According to HSE06 (VASP, on a learned potential's structure), the Si¹⁺–Si¹⁺–O diffusion step of N at the model B Si(111)/SiO₂ interface (entry 25, r(Si–Si) = 2.36 Å, θ(Si–O–Si) = 134°) has a migration barrier Em of 5.75 eV.
According to HSE06, F hopping along Ge(for Si³⁺)-O-Si³⁺ at a Si(110)/SiO2 interface, model D (across 14: Si-O-Si 139°) with charge -1 (remark: the structure didn't stay intact) has a migration barrier Em of 1.51 eV.
At the HSE06 (VASP, on relaxed structures, mesh: 1, repeats: 2x2x1) level, the Na diffusion step along O-Si⁴⁺-O in a-SiO₂ (model A, site 90, θ(Si-O-Si) = 141°, 158°) shows a migration barrier Em of 0.85 eV.
According to r²SCAN (VASP, on a learned potential's structure, mesh: 2, spin orbit: False), the Si⁰ → Si²⁺ → O hop of Se in Si(110)/SiO₂ interface model C (entry 10, d_Si-Si = 2.40 Å, θ_Si-O-Si = 135°) has a migration barrier Em of 1.71 eV.